DFT results

orthorhombic Fe5Ga [No. 65], (001) in-plane biaxial strain of -1.6% / DFT-PBEsol / total magnetic moment per atom: 1.77 Bohr magnetons per atom
rhombohedral AuGaS2 [No. 166] / DFT-HSE06 / average electron effective mass: 0.27 m_0
Bi2P2Te4I3Br [Cm] / B3PW91 / calculated band gap: 1.39 eV
tetragonal BaZn2AgGe [No. 107] / BEEF-vdW / density of electronic states g(E) within roughly 0.2 eV on either side of the Fermi level: 0.404 states/eV per atom
tetragonal CsMg4P2As [No. 123] / PET-MAD-S 1.6 (machine-learned potential) / bulk elastic modulus: 31 GPa
Ca3Mg3Ag2Au4 [Cm] / PET-OMat-S (machine-learned potential) / bulk elastic modulus: 40 GPa
monoclinic V4Ni [No. 12] / DFT-PBEsol (remark: without LO-TO splitting) / maximum zone-center phonon frequency (no LO-TO splitting): 298 cm-1
orthorhombic Ti2Ru3Al [No. 65] / DFT-HSE06 / volume: 13.8 A^3/atom
MgCdZn3S5 [R3m] / DFT (LDA) / calculated band gap: 1.46 eV
tetragonal WCo3AlCu [No. 139] / DFT-PBEsol / volume: 11.6 A^3/atom
rhombohedral zinc silicon nitride (ZnSiN2) [No. 160], -1.5% (10-10) biaxial strain, out-of-plane dimension fixed / ωB97X / calculated band gap: 7.27 eV
orthorhombic KSnH [No. 40], -3% (001) biaxial strain, out-of-plane dimension fixed / DFT (LDA) / lowest optical-branch frequency at the BZ center (negative for an imaginary mode): 48.26 cm-1
tetragonal Cu5InAl4 [No. 123] / DFT-r2SCAN / volume: 13.8 A^3/atom
monoclinic HfZrSe4 [No. 12] / DFT-r2SCAN (remark: doubtful: it includes the strain energy of another functional's geometry) / ΔHf: -1.56 eV/atom
tetragonal CsLi2TaS4 [No. 121] / DFT-PBEsol / ΔHf: -1.19 eV/atom
YHfGe [P4/nmm] / DFT-PBEsol / C33: 184.2 GPa / C44: 49.70 GPa / Poisson's ratio (Hill): 0.280 / vL (polycrystal): 4.278 km s⁻¹ / aggregate shear-wave velocity VS: 2.365 km s⁻¹ / elastic Debye temperature θD: 279.5 K
trigonal HfTi2SiC4 [No. 156] / GLLB-SC / harmonic average of the effective mass of holes over crystal directions: 1.840 m_0
MnAu3S4 [I-42m] / DFT (LDA) (remark: doubtful: it includes the strain energy of another functional's geometry) / ΔHf: -0.10 eV/atom
orthorhombic ScGaAl2N4 [No. 65], (100) in-plane biaxial strain of +2% / mBEEF / volume: 9.7 A^3/atom
orthorhombic Al2B3N5 [No. 44], P = 6 GPa / DFT-HSE06 / calculated min. direct gap: 4.619 eV
rhombohedral HgZn2S3 [No. 160] / DFT-PBEsol / elastic Debye temperature θD: 257.4 K
tetragonal beryllium sulfide (BeS) [No. 136] / DFT-HSE06 / calculated band gap: 4.34 eV; vs measured: BeS (F-43m): band gap 5.5 eV
orthorhombic Pb2MgSSe2 [No. 44] / mBEEF / ΔHf: -0.77 eV/atom
Mg3Zn3S2Se4 [Cm], +1% uniaxial strain along [010] / MACE-MPA-0 (machine-learned potential) / strain energy per atom: 0.427 meV per atom / σ (uniaxial, tension positive): 0.562 GPa